Compound	Space group	Method	Result
MgNi2Bi	P4/mmm, tetragonal	r²SCAN+rVV10	density 9.35 g/cm³; energy above competing phases 229 meV/atom; cohesive energy 3.47 eV/atom; states at Fermi level 0.50 per eV per atom
Fr2CsScF6	Fm-3m, cubic	DFT (r2SCAN)	density 5.40 g/cm³; energy above competing phases -5 meV/atom